First-principles data

crystal  space group  method  mean electron mass [electron masses]
B4PAs2Sb  No. 160  PBEsol  0.31